r2SCAN predicts that BaVO2(PO4) [P21/c] has a shear modulus G of 34 GPa and an E-modulus of 87 GPa. r2SCAN+U predicts that NiHf(BO3)2 [P2/c] has a density of 6.05 g/cc and a formation energy ΔEcp relative to the most competing phases of 34 meV/atom. r2SCAN predicts that the (001) surface of Ru2GeSi [Pmma] has a r2SCAN E_ads(H2O, molecular) of -0.26 eV. evGW0 from r2SCAN predicts that AgGa6Br6Cl5 [P1] has a minimum vertical QP gap in eigenvalue-only self-consistent GW with fixed W (evGW0) of 3.93 eV. r2SCAN+U predicts that AlMoO3 [P21/m] has a formation enthalpy of -2.57 eV atom⁻¹. r2SCAN predicts that Mn2GaCrS4 [P-3m1] has an atomic volume of 19.9 Å³ per atom. r2SCAN predicts that Rb4Nb12O19 [I4/mmm] has a density of 6.04 g/cc, a formation energy ΔEcp relative to the most competing phases of 20 meV/atom, a cohesive energy (E_coh) of 6.27 eV atom⁻¹ and a DOS at the Fermi level of 0.27 per eV per atom. r2SCAN predicts that V2SiSe2 [P-3m1] (spin polarization neglected) has an atomic volume of 18.5 Å³ per atom. r2SCAN+U predicts that Mn2ScTaO6 [P1] has a lowest antisite pair formation energy of 0.01 eV. r2SCAN+rVV10 predicts that NaTaSeS [P63mc] has a magnetic moment of 0.00 μB/atom. r2SCAN predicts that Sr4ON2 [P2/m] has a formation enthalpy of -1.22 eV atom⁻¹. r2SCAN gives K2Na2Nd4Nb2O13 [C2/c] a bulk elastic modulus of 89 GPa. the study of a defect (r2SCAN+rVV10, against HSE06's band edges) predicts that a hydrogen interstitial defect in HgZn3Se3S [Cm] has an energy of formation of the defect with the Fermi energy at the gap centre, in the growth limit that favours it of 1.34 eV. r2SCAN+rVV10 predicts that GeSbO3(AsO4) [P-1] has a CB to CB+1 separation ΔE at the CBM k-point of 2.59 eV, a minimum splitting between the top two valence bands near the VBM of 0.19 eV, a hole effective mass in the lightest direction of 17.13 m_e, an absolute VBM offset between spin channels of 0.00 eV and an energy separation to the next band at the valence band maximum of 0.38 eV. r2SCAN predicts that Zn3CoMn3O7 [P63] has a bulk elastic modulus of 135 GPa. HSE06 gives KIr(SO4)2 [C2/m] a computed smallest direct band-gap energy Eg,dir of 3.78 eV, a computed band-gap energy (incl. SOC) of 3.76 eV, a density of 4.21 g/cc and a formation energy ΔEcp relative to the most competing phases of -27 meV/atom.